1. AlIn₃PAs₃ grown cation-first on AlIn₃As₄ that is strained by +0.25%: VASP (PBE) (remark: positive if it keeps its carrier in the second material) valence band offset 0.0568 eV, conduction band offset 0.109 eV